Calculated properties

Task: estimate the PET-OMAD-S+D3(BJ) (machine-learned potential) result for monoclinic Mg2SnSiN4 (space group Pm).
Answer: MgSiN2–MgSnN2 mixing energy (P3m1 endmembers as reference) -5.450 meV/atom